| Formula | Case | Method | Remark | Result |
|---|---|---|---|---|
| non-crystalline In–Ga–Zn oxide with [In]:[Ga]:[Zn] = 1:1:2 | H atom (of a hydroxyl; nearest O at 0.986 and 2.01 Å; its O has Zn at 1.97 Å (which has 4 O), Zn at 2.05 Å (4 O), In at 2.31 Å (5 O)) at interstitial H (charge -1; as a hydroxyl; nearest metals Zn at 2.4 Å, Zn at 2.4 Å, Zn at 2.5 Å, Ga at 2.8 Å and In at 3.0 Å) | LAK on r2SCAN geometries | such values missed their lab check, which had only other elements; a learned potential made the glass; it may ionize in a larger cell; metals trap two of the electrons, and in HSE06 such forms are almost never as stable as charge +1 | C_Q(²H) 0.237 MHz; asymmetry parameter η of the electric field gradient tensor 0.03 |
| clean W(110) surface | reaction Mo(MeCp)(CO)2(NO) → Mo(MeCp)(CO)(NO)* + CO* (Mo(MeCp)(CO)2(NO) = dicarbonyl(methylcyclopentadienyl)(nitrosyl)molybdenum) at a full inhibitor layer of acetic acid (bound by AcOH → C2H3O2* + ½ H2; 7.4 per nm²), less one molecule per cell,, supercell area 1.48 nm², p$_{gas}$ = 10 Pa | transition-state theory on optB88-vdW//r2SCAN+rVV10 | not checked against measurements; from a constrained structure, not a true saddle; other bonds change too; the inhibitors move aside, over an unknown barrier; the top may be a constrained point on the way into the layer; with estimated vibrations | log10 of the net turnover frequency in s⁻¹ at 150 °C, neglecting competing reactions -31.4; log10 of the net turnover frequency in s⁻¹ at 250 °C, neglecting competing reactions -26.4; log10 of the net turnover frequency in s⁻¹ at 350 °C, neglecting competing reactions -22.9 |